crystal & symmetry & case & functional & remark & result \\
\hline
Ti3Au2Ga & P4/mmm & - & r2SCAN meta-GGA & doubtful & ω$_p$ ∥ c 3.161 eV \\
YAl2Ge2 & P-3m1 & - & DFT (PBEsol) & doubtful & ω$_p$ ∥ c 1.901 eV; out-of-plane (c-axis) ρλ product 81.87 10⁻¹⁶ Ω m² \\
Hf$_2$GeSb$_3$ & P$\bar{4}$m2, tetragonal & - & r2SCAN meta-GGA & doubtful & ω$_p$ ∥ c 2.010 eV; out-of-plane (c-axis) ρλ product 56.95 10⁻¹⁶ Ω m² \\
ordered Ba$_{0.5}$Ca$_{0.5}$CdAg & P$\bar{3}$m1, trigonal & at the lattice parameters of BaCaAu$_2$Ag$_2$ & r2SCAN meta-GGA & doubtful & ω$_p$ ∥ c 2.749 eV; out-of-plane (c-axis) ρλ product 31.02 10⁻¹⁶ Ω m² \\
Ti$_2$NiAg & P4/mmm, tetragonal & at the lattice parameters of Sc$_2$NiAg & r2SCAN meta-GGA & - & ω$_p$ ∥ c 4.222 eV; orientation-averaged ρλ product 13.65 10⁻¹⁶ Ω m²; ab-plane ρ × λ 14.81 10⁻¹⁶ Ω m²; out-of-plane (c-axis) ρλ product 11.81 10⁻¹⁶ Ω m² \\
NbTiC & P4/nmm & - & DFT (PBEsol) & doubtful & ω$_p$ ∥ c 1.531 eV; out-of-plane (c-axis) ρλ product 79.51 10⁻¹⁶ Ω m² \\
LaAgAs & P$\bar{6}$m2, hexagonal & - & DFT (PBEsol) & - & ω$_p$ ∥ c 3.449 eV; orientation-averaged ρλ product 15.92 10⁻¹⁶ Ω m²; ab-plane ρ × λ 18.24 10⁻¹⁶ Ω m²; out-of-plane (c-axis) ρλ product 12.68 10⁻¹⁶ Ω m²; Voigt-Reuss-Hill Poisson ratio ν$_{VRH}$ 0.268; longitudinal sound speed in the polycrystalline material 4.334 km s⁻¹ \\